First-principles data

1. pristine Ir(111), surface Ir atom (bonded to 9 Ir, and to Zr of the adsorbate; level with the adsorbate-free surface's top heavy atom; one of 2 alike) beside intact adsorbed Zr(NEtMe)4, 0.63 nm⁻² coverage: r2SCAN ΔSCF on r2SCAN+rVV10 geometries (remark: its lab check passed, but had no case like this) Ir 4f7/2 BE (vs. E_F, one-point calibration to experiment) 60.27 eV, Ir 4f7/2 CLS relative to the substrate component -0.54 eV, Ir 4f7/2 CLS in the initial-state approximation, relative to the substrate peak -0.64 eV, final-state term of ΔE_B(Ir 4f7/2) relative to the substrate peak 0.10 eV